First-principles data

We ran r²SCAN on the (114) facet of SrCu7P8N16 [I-4] and found that its surface energy σ is 0.45 J/m^2.

When the (001) surface of Y5AsTe4 [I4/mmm] is calculated with r2SCAN+rVV10, the surface energy σ is 0.39 J/m^2.

When the (001) facet of tristrontium magnesium disilicate [C2/c] is calculated with r²SCAN, the surface energy σ is 1.12 J/m^2.

We ran r2SCAN+rVV10 on the (112) surface of NaGaCl4 [P212121] and found that its surface energy σ is 0.21 J/m^2.

We ran r²SCAN on the (001) facet of Y4O4S3 [Amm2] and found that its surface energy σ is 1.03 J/m^2.

When the (231) facet of Ta4Ru [I4/m] is calculated with r2SCAN+rVV10, the surface energy σ is 3.33 J/m^2.

When the (114) facet of scheelite-type strontium molybdate is calculated with r²SCAN, the surface energy σ is 0.63 J/m^2.

We ran r²SCAN on the (20-1) facet of Hf2CuSi2 [C2/m] and found that its surface energy σ is 1.88 J/m^2.

We ran r2SCAN+U on the (201) facet of fresnoite-type Rb2V3O8 and found that its surface energy σ is 0.51 J/m^2.

We ran RPBE on the (013) facet of In2AsTe3 [Immm] (remark: perhaps lowered by a distortion) and found that its surface energy σ is 0.00 J/m^2.

We ran r2SCAN+rVV10 on the (112) facet of CdZnSe2 [P-4m2] and found that its surface energy σ is 0.50 J/m^2.

When the (210) facet of Sc2Ir5ZnB2 [P4/mbm] is calculated with r²SCAN, the surface energy σ is 2.49 J/m^2.

When the (11-1) surface of La11LuY12O24(O2)12 [Cm] is calculated with r²SCAN, the surface energy σ is 0.98 J/m^2.

We ran r²SCAN on the (10-17) facet of CrHf4N5 [R-3m] and found that its surface energy σ is 1.77 J/m^2.

We ran r²SCAN on the (001) surface of BaCo2Ge2 [I4/mmm] and found that its surface energy σ is 0.82 J/m^2.

We ran GGA-PBEsol on the (010) facet of Hf3Re [Immm] and found that its surface energy σ is 2.08 J/m^2.

We ran r²SCAN on the (11-23) facet of Sr2Rh3Sn [R-3m] and found that its surface energy σ is 1.08 J/m^2.

When the (310) surface of TaZn3 [Pm-3m] is calculated with GGA-PBEsol, the surface energy σ is 2.21 J/m^2.

We ran r²SCAN on the (061) facet of SrMnSi2 [Cmcm] and found that its surface energy σ is 0.83 J/m^2.

When the (100) surface of Ti3V3C [Fd-3m] is calculated with r²SCAN, the surface energy σ is 2.21 J/m^2.

When the (10-17) facet of PbGa2I6 [R3] is calculated with r2SCAN+rVV10, the surface energy σ is 0.20 J/m^2.

We ran GGA-PBEsol on the (11-23) surface of ZnSiBiSb [R3m] (remark: perhaps lowered by a distortion) and found that its surface energy σ is 0.32 J/m^2.

When the (221) surface of B2 NiGa [Pm-3m] (no spin) is calculated with LDA, the surface energy σ is 1.62 J/m^2.

We ran r2SCAN+rVV10 on the (121) facet of Na3SF [Pnma] (remark: perhaps lowered by a distortion) and found that its surface energy σ is 0.47 J/m^2.

When the (001) facet of ε1-copper germanide is calculated with r²SCAN, the surface energy σ is 1.04 J/m^2.

We ran r²SCAN on the (0001) facet of La2Ni7 [R-3m] and found that its surface energy σ is 1.12 J/m^2.

We ran r2SCAN+rVV10 on the (011) surface of Cu2ZnIn2S5 [C2221] and found that its surface energy σ is 0.67 J/m^2.

When the (11-20) facet of Ca3MoO6 [R-3] is calculated with r²SCAN, the surface energy σ is 0.95 J/m^2.

We ran r2SCAN+U on the (10-1) surface of NiMnV4O12 [P-1] and found that its surface energy σ is 0.83 J/m^2.

When the (001) facet of Ra5Rh14B10 [Fmmm] is calculated with r²SCAN, the surface energy σ is 0.90 J/m^2.

When the (301) surface of ScAu4 [I4/m] is calculated with r²SCAN, the surface energy σ is 1.29 J/m^2.

When the (100) facet of Pd6Ag2S [Fm-3m] is calculated with r²SCAN, the surface energy σ is 1.27 J/m^2.